Calculated properties

Within HISS, a Si vacancy with added 2 H near the interface of Si2N2O on Si(001) (3.5 Å into the Si from interface 1) (remark: one site in one model; a nearby site is lower; a lower state of another sort isn't counted; a broken-symmetry spin state; not checked against measurements) is found to have a total binding energy with respect to 2 isolated H atoms (positive = stable), with the charge state held at -1 of 6.72 eV.
Within harmonic transition-state theory on optB88-vdW//rev-vdW-DF2, CH3C* → CH3* + C* on Co/Si-terminated CoSi2(110) (remark: the same calculation in rev-vdW-DF2 missed its lab check on barriers) is found to have a lg(k_fwd/s⁻¹) at 200 °C of -7.5, a lg(k_fwd/s⁻¹) at 300 °C of -3.9, a lg(k_fwd/s⁻¹) at 400 °C of -1.4 and a log₁₀(k_−1/s⁻¹), reverse step, per site with θ = 1 for each reacting adsorbate, T = 300 °C of 2.3.
An O atom (bonded to 2 In and 2 Ga at 1.88 to 2.36 Å) in a-InGaO (In:Ga = 1:2) (defect-free, melt-quenched sample 6) was studied in HSE06 on r2SCAN geometries (remark: such values missed their lab check; a learned potential made the glass), where its ¹⁷O quadrupolar coupling constant C_Q equals -2.54 MHz.
Zn-doped GaAlAs2 (P-4m2, 3.12% of Ga sites substituted, 3.4×10²⁰ cm⁻³) (chemically ordered alloy, periodic neutral impurities, r2SCAN lattice of the undoped host, spin-orbit coupling neglected) was studied in TASK on r2SCAN geometries (remark: not checked against measurements), where its hole Fermi energy measured down from the top of the valence band equals 0.121 eV and its EC − EF equals 2.096 eV.